Simulation summary

[DFT-r2SCAN] Mg2Cu2AsP [Imma]: highest Gamma-point phonon wavenumber of the calculated cell = 312.8 cm^-1, alloy formation enthalpy from the P4/nmm parent compounds MgCuAs and MgCuP = 4.667 meV atom⁻¹
[DFT-PBEsol] HfPt [P21/m] (remark: doubtful: it relaxed to a cell whose proportions differ from the given one's by over 8%): electronic density of states near the Fermi level (within about 0.2 eV) = 0.466 states/eV per atom, avg. Fermi velocity vF = 4.074 10⁵ m/s, isotropically averaged Drude plasma energy = 4.007 eV, ⟨ρλ⟩ (orientational average) = 16.89 10⁻¹⁶ Ω m²